[PET-MAD-S 1.6 (machine-learned potential)] BaPdAg2 (space group R-3m): lowest optical phonon frequency at Γ (imaginary shown as negative) = 44.79 cm⁻¹
[BEEF-vdW] Ti3Ru (space group Fm-3m): lowest optical phonon frequency at Γ (imaginary shown as negative) = 162.9 cm⁻¹
[PBEsol] Mg3Y2Co2 (space group Cmmm): lowest optical phonon frequency at Γ (imaginary shown as negative) = 94.35 cm⁻¹
[LDA] LiFeCl4 (space group I-4): lowest optical phonon frequency at Γ (imaginary shown as negative) = 63.39 cm⁻¹
[EAM (force field)] W2Mo13 (space group P-1): lowest optical phonon frequency at Γ (imaginary shown as negative) = 130.2 cm⁻¹
[PET-OMat-S (machine-learned potential)] Mn2CoAl2B2 (space group Cmmm): lowest optical phonon frequency at Γ (imaginary shown as negative) = 155.3 cm⁻¹
[PBEsol] ZrNiSi2 (space group Cmcm): lowest optical phonon frequency at Γ (imaginary shown as negative) = 117.8 cm⁻¹
[rVV10] ordered Zr0.6Ti0.4S2 (space group C2/m): lowest optical phonon frequency at Γ (imaginary shown as negative) = -62.06 cm⁻¹
[PBEsol] Cu2HgGeSe2Te2 (space group Fmm2): lowest optical phonon frequency at Γ (imaginary shown as negative) = 30.87 cm⁻¹
[MACE-MPA-0 (machine-learned potential)] NiAu5Cu6 (space group Cmmm): lowest optical phonon frequency at Γ (imaginary shown as negative) = 57.42 cm⁻¹
[MACE-MPA-0 (machine-learned potential)] V2RhC (space group R3m): lowest optical phonon frequency at Γ (imaginary shown as negative) = 100.8 cm⁻¹
[PBEsol] Ru4FeGa5 (space group P4/mmm): lowest optical phonon frequency at Γ (imaginary shown as negative) = 70.55 cm⁻¹
[PBEsol] Ga5N2P2Sb (space group R3m): lowest optical phonon frequency at Γ (imaginary shown as negative) = 29.92 cm⁻¹
[PBEsol] Zr5Ni2 (space group C2/c): lowest optical phonon frequency at Γ (imaginary shown as negative) = 53.43 cm⁻¹
[EAM (force field)] CoAg2Cu2 (space group I4/mmm): lowest optical phonon frequency at Γ (imaginary shown as negative) = 81.70 cm⁻¹
[PBEsol] Ta2Rh2In (space group I4/mmm): lowest optical phonon frequency at Γ (imaginary shown as negative) = 90.45 cm⁻¹
[PET-OMat-S (machine-learned potential)] Ti4CrAlN2 (space group P-6m2): lowest optical phonon frequency at Γ (imaginary shown as negative) = 60.11 cm⁻¹
[PBEsol] RaCd2P2 (space group I4/mmm): lowest optical phonon frequency at Γ (imaginary shown as negative) = 47.95 cm⁻¹
[PBEsol] BaRhCu2 (space group R-3m): lowest optical phonon frequency at Γ (imaginary shown as negative) = 50.40 cm⁻¹
[SevenNet-0 (machine-learned potential)] BeZn3S2Se2 (space group R3m): lowest optical phonon frequency at Γ (imaginary shown as negative) = 51.25 cm⁻¹
[PBEsol] lanthanum scandate (space group P2_1/m): lowest optical phonon frequency at Γ (imaginary shown as negative) = 104.0 cm⁻¹
[EAM (force field)] TiCuAl2 (space group R-3m): lowest optical phonon frequency at Γ (imaginary shown as negative) = 37.87 cm⁻¹
[PBEsol] ordered Ba0.25Ca0.75Se (space group P4/mmm): lowest optical phonon frequency at Γ (imaginary shown as negative) = 45.59 cm⁻¹
[PBEsol] BaMgCu (space group P4/nmm): lowest optical phonon frequency at Γ (imaginary shown as negative) = 50.05 cm⁻¹
[PET-OMat-S (machine-learned potential)] ZrMnGe (space group I4/mmm): lowest optical phonon frequency at Γ (imaginary shown as negative) = 120.0 cm⁻¹
[SevenNet-l3i5 (machine-learned potential)] VMnFeCo (space group F-43m): lowest optical phonon frequency at Γ (imaginary shown as negative) = 124.6 cm⁻¹
[SevenNet-0 (machine-learned potential)] RhCo2Pt (space group I-4m2): lowest optical phonon frequency at Γ (imaginary shown as negative) = 122.2 cm⁻¹
[PET-OMat-S+D3(BJ) (machine-learned potential)] Sn2PtS6 (space group R-3) (remark: doubtful: it relaxed to a cell whose proportions differ from the given one's by over 8%): lowest optical phonon frequency at Γ (imaginary shown as negative) = 74.49 cm⁻¹
[PBEsol] Ta2VW3 (space group P4/mmm): lowest optical phonon frequency at Γ (imaginary shown as negative) = 65.95 cm⁻¹
[MACE-MPA-0 (machine-learned potential)] CoNi2 (space group C2/c): lowest optical phonon frequency at Γ (imaginary shown as negative) = 132.8 cm⁻¹
[EAM (force field)] Co4Pt4Ni (space group I4/mmm): lowest optical phonon frequency at Γ (imaginary shown as negative) = 84.03 cm⁻¹
[PBEsol] Ga3Al2P3Sb2 (space group Imm2): lowest optical phonon frequency at Γ (imaginary shown as negative) = 45.97 cm⁻¹